DFT results

crystal	symmetry	case	method	remark	surface energy [J/m²]
ordered SrS0.8Se0.2(100) slab	C2/m	d_slab = 12.3 Å	HSEsol	doubtful: it includes the strain energy of another functional's geometry	1.19
BaCa3Se4	P4/mmm	(110) surface, 15.3 Å film	MACE-MPA-0 (machine-learned potential)	-	0.24
AlGa2Pt2(11-20) slab	P-3m1	d_slab = 12.7 Å	HSE12	doubtful: it includes the strain energy of another functional's geometry	1.35
Sc2CoSiGe	C2/m	(010) surface, 7.9 Å film	HSE	doubtful: it includes the strain energy of another functional's geometry	2.11
CuAg2SbSe4(100) slab	I-42m	d_slab = 11.5 Å	BEEF-vdW	doubtful: it includes the strain energy of another functional's geometry	0.40
Pb4SnSe5	C2/m	(100) surface, 12.4 Å film	r²SCAN+SOC	doubtful: it includes the strain energy of another functional's geometry	0.32
Y3AsS2(100) slab	Immm	d_slab = 7.9 Å	r²SCAN	-	1.27
ordered InSe0.5S0.5(100) slab	Pmn21	d_slab = 10.1 Å	mBEEF	doubtful: it includes the strain energy of another functional's geometry	0.49